First-principles data

- NO on CH₃/Ru(0001) at a precoverage of 5.9 CH₃/nm², lateral cell area: 1.02 nm²: optB88-vdW//rev-vdW-DF2 (remark: the same calculation in rev-vdW-DF2 missed its lab check on clean surfaces) adsorption energy (negative if bound) -2.85 eV, change in adsorption energy from the clean surface (positive if weaker) -0.05 eV
- triclinic Ge₄Se₃S (No. 2), Sn substitutional on S (SnS), ordered alloy: DD-RSH-CAM (remark: a further charge may be stable; a charge may not be stable) highest stable charge 4 e
- 4H-silicon carbide (No. 186), Mg-Al pair (MgSi–AlSi), 4H polytype, charge 0, spin 3/2, on the hexagonal site of Si and the quasi-cubic site of Si, about Cs symmetry, nucleus: C with 2 Si at 1.83 Å, 1 Al at 1.96 Å and 1 Mg at 2.10 Å, with the most spin: HSE06 principal ¹³C hyperfine value (smallest in size) -3.91 MHz, principal ¹³C hyperfine value (middle in size) -4.79 MHz, principal ¹³C hyperfine value (largest in size) 44.6 MHz, core-polarization part of the isotropic ¹³C hyperfine coupling -20.3 MHz
- monoclinic Al₈Mo₃ (No. 12), vacancy-C pair (V_Al–Cᵢ), Al(4i) vacancy, first neighbor Mo at 2.55 Å, β = 101°: r2SCAN relaxation volume (220-site supercell) 1.7 Å³, distance from the defect atom to the nearest Mo atom 1.93 Å, distance from the C defect atom to the center of the vacant site 1.76 Å
- PbZr₀.₅Ti₀.₅O₃(001) thin-film capacitor (polar tetragonal P4mm phase) with TiC(001) electrodes at zero bias (short circuit), 16 cation planes thick, ending in (Zr,Ti)O2 below and PbO above, ordered alloy, rock-salt TiC strained to fit the film, abrupt single-domain model, polarized toward the top interface: TASK on r²SCAN+rVV10 geometries (remark: the same calculation in HSE06 missed its lab check; the electrode is strained by up to 7.7%; carriers spilled into the film in r2SCAN+rVV10, so barriers and fields reflect a pinned band edge, not the interface) electron barrier (interface that the polarization points away from) 1.23 eV, electron barrier (interface that the polarization points toward) -0.26 eV, hole barrier (interface that the polarization points away from) 2.20 eV, hole barrier (interface that the polarization points toward) 3.68 eV
- F-covered monoclinic HfO₂(-111), 18.3 F atoms/nm², reaction Hf(acnac)* + F* + Hacnac(g) → Hf(acnac)2* + HF(g) (acnac = 4-iminopent-2-en-2-olate) at a top Hf atom (originally bonded to 6 F; already out on the surface, 6.3 Å from its lattice site), restructured surface, 1.31 nm² supercell: r²SCAN+rVV10 (remark: not checked against measurements; the surface has many rebuilt forms, and lower ones may exist; the surface is metastable, as it has a lower form) reaction energy of the ligand's uptake -0.79 eV
- N₂H₄* → NH₂NH* + H* on EtCp-precovered Ir(111) (1.9 EtCp/nm²), lateral cell area: 1.61 nm²: harmonic transition-state theory on optB88-vdW//rev-vdW-DF2 (remark: the same calculation in rev-vdW-DF2 missed its lab check on clean surfaces' barriers; any barrier to entering the layer is left out) log10 of the reaction probability per collision from the gas (300 °C, if the layer doesn't block it) -0.1
- surface reaction CH₂C_ads → CH₂_ads + C_ads over Rh(100): RPBE//rev-vdW-DF2 (remark: not checked against measurements) reaction energy (each species adsorbed separately) -0.04 eV